DFT results

We ran r²SCAN on V4Nb (space group R-3m) (12 GPa) and found that its calculated energy band gap is 0.0 eV.
When AgPdSn (space group Amm2) (cell parameters taken from AgInSn) is calculated with r2SCAN+SOC, the calculated energy band gap is 0.0 eV.
When Nb5In (space group P-62m) (cell parameters taken from Zr5In) is calculated with HSE, the calculated energy band gap is 0.0 eV.
When Mg6AuAg (space group I4/mmm) is calculated with HSE, the calculated energy band gap is 0.0 eV.
We ran HSE on Mg2HfO4 (space group Fd-3m) (12 GPa) and found that its calculated energy band gap is 6.4 eV.
When antifluorite magnesium silicide (+4.5% shear deformation between [001] and [110]) is calculated with HSE, the calculated energy band gap is 0.3 eV. Experimentally, unstrained Mg2Si (antifluorite, Fm-3m) has a band gap of 0.77 eV (0 K).
When SrCaAuBi (space group F-43m) is calculated with LDA, the calculated energy band gap is 0.2 eV.
We ran PBEsol+D3(BJ) on Al2PSb (space group R3m) (-4.5% equibiaxial strain in (10-10)) and found that its calculated energy band gap is 0.0 eV.
When CaMgGe (space group P63/mmc) is calculated with HISS, the calculated energy band gap is 0.0 eV.
When molybdenum dioxide (space group R3m) is calculated with rVV10, the calculated energy band gap is 0.5 eV.
When CaPtBN (space group P4/nmm) is calculated with GGA-PBEsol, the calculated energy band gap is 0.0 eV.
When Cd5SSe4 (space group R3m) is calculated with sX-LDA, the calculated energy band gap is 1.2 eV.